| crystal | symmetry | functional | remark | enthalpy of formation [eV atom⁻¹] |
|---|---|---|---|---|
| monoclinic Ti4W | P2_1/m, #11 | r2SCAN+SOC | doubtful: it includes the strain energy of another functional's geometry | 0.06 |
| monoclinic Ca2WO3F4 | Cc, #9 | LDA | doubtful: it includes the strain energy of another functional's geometry | -3.57 |
| orthorhombic ZrNbFe2As2 | Pmn2_1, #31 | PBEsol | - | -0.73 |
| tetragonal Cs2GeF2Cl4 | I4/mmm, #139 | HSE06 | - | -1.95 |
| monoclinic InVO4 | C2/m | r2SCAN | - | -2.26 |
| rhombohedral GeBi2S2Te2 | R3m, #160 | rVV10 | - | -0.29 |
| Mg3Y2 | P4/mmm | r2SCAN+D3(BJ)-ATM | doubtful: it includes the strain energy of another functional's geometry | -0.10 |
| monoclinic Zr6AlGa2N3 | C2/m, #12 | PBEsol | - | -1.21 |